crystal  symmetry  case  functional  result
LaIrBiO6  P312  -  r2SCAN  volume 15 Å3/atom
Sc₃Se₂S₂  C2/m  (001) in-plane biaxial strain of +1%  MS-PBEl  average DOS within approximately ±0.2 eV of the Fermi level 0.293 states/eV per atom